Ti6Co7Al16 [Fm-3m]
functional: r2SCAN meta-GGA
volume per atom: 13.8 Å³ per atom

pyrochlore lutetium titanate [Fd3̄m]
functional: r2SCAN meta-GGA
volume per atom: 11.4 Å³ per atom

MgIn₂N₂ [R3̄m]
functional: r2SCAN meta-GGA
volume per atom: 14.6 Å³ per atom

CoPd₇ [I4/mmm]
functional: r2SCAN meta-GGA
E_form: -0.01 eV per atom

nickeline (nickel arsenide) [P6₃/mmc]
functional: r2SCAN meta-GGA
E_form: -0.29 eV per atom
lab value: formation enthalpy = -72 kJ/mol (hexagonal, 298 K)

BaVF₆ [P1̄]
functional: r2SCAN+U
remark: the magnetic order is undecided
magnetic moment per atom: 0.12 μB/atom

ordered Mg₀.₅Cd₀.₅O [I4₁/amd]
functional: r2SCAN meta-GGA
calculated band gap Eg: 1.23 eV

CdI2-type silicon disulfide
functional: AFQMC on cohesion (against r2SCAN+rVV10)
cohesive energy correction ΔE_coh from AFQMC: -0.04 eV per atom